Simulation summary

1. H2S on θ = 0.25 ML O (fcc hollows, 2×2) on Pt(111), coverage 0.94 per nm², intact: r2SCAN+rVV10 shortest bond from adsorbate S to surface Pt 2.32 Å, largest change in S-H bond length on adsorption 0.014 Å